- amorphous InGaZnO4 of low density (5.53 g/cm³), O atom (neighbours Ga at 1.91 Å (which has 4 O), Zn at 1.98 Å (4 O), Zn at 2.06 Å (4 O), In at 2.27 Å (5 O); 2.33 Å from the defect) at an O vacancy (charge +2; the missing O was bonded to 1 Ga and 2 Zn; nearest metals Zn at 2.2 Å, Ga at 2.3 Å, Zn at 2.5 Å, Zn at 3.1 Å and Ga at 3.7 Å), 1 eV broadening, energy scale calibrated to ZnO's measured peak: LAK with a full core hole on r²SCAN geometries (remark: not checked against measurements; a learned potential made the glass) peak absorption cross section at the oxygen K edge (1st peak out of 2) 1.40 Mb, O K-edge absorption cross section at the 2nd of 2 peaks 0.35 Mb
- amorphous In-Zn oxide (In:Zn = 1:3), O atom (of a hydroxyl; neighbours Zn at 2.16 Å (which has 4 O), In at 2.25 Å (5 O), Zn at 2.26 Å (5 O); H at 0.974 Å; 0.97 Å from the defect) at interstitial H (charge +1; as a hydroxyl; nearest metals Zn at 2.2 Å, Zn at 2.3 Å, In at 2.7 Å, In at 2.8 Å and Zn at 2.9 Å), 1 eV broadening, energy scale calibrated to ZnO's measured peak: r²SCAN with half a core hole (remark: not checked against measurements; a learned potential made the glass) peak absorption cross section at the oxygen K edge (1st peak out of 2) 1.10 Mb, O K-edge absorption cross section at the 2nd of 2 peaks 1.18 Mb
- In₂O₃ with an amorphous structure, O atom (neighbours In at 2.11 Å (which has 6 O), In at 2.11 Å (6 O), In at 2.16 Å (6 O), In at 2.35 Å (6 O)), defect-free quenched configuration #4, spectral broadening 1 eV, measured ZnO peak used as the energy calibration standard: LAK with a full core hole on r²SCAN geometries (remark: not checked against measurements; a learned potential made the glass) peak absorption cross section at the oxygen K edge (1st peak out of 2) 1.04 Mb, O K-edge absorption cross section at the 2nd of 2 peaks 0.90 Mb
- In-Ga-Zn oxide (amorphous, 2:1:1 metal atomic ratio), O atom (neighbours Ga at 1.91 Å (which has 5 O), In at 2.06 Å (5 O), In at 2.09 Å (5 O)), defect-free quenched configuration #1, spectral broadening 1 eV, measured ZnO peak used as the energy calibration standard: r²SCAN with half a core hole (remark: not checked against measurements; a learned potential made the glass) peak absorption cross section at the oxygen K edge (1st peak out of 4) 1.10 Mb, O K-edge absorption cross section at the 2nd of 4 peaks 0.89 Mb, absolute height of the 3rd of 4 oxygen K-edge absorption peaks 0.77 Mb, σ_peak (O K-edge, peak 4 of 4) 0.48 Mb